First-principles data

| crystal | case | functional | remark | infrared intensity (per cell, field normal to the surface) [km/mol] |
|---|---|---|---|---|
| SiO2(101) (α-cristobalite, 4.9 single silanols/nm²) | band of the bend of CH bonded to two C and Ru (the 2nd highest in wavenumber of 5 such; one mode per cell) at the reacting site before the step O-Ru(C5H5)* + H2O → O-Ru(OH)* + CpH (earlier: RuCp2 binds at O-H and loses Cp as CpH), cell covering 1.6 square nanometres | DFT (PBEsol) | not checked against measurements | 0.0 |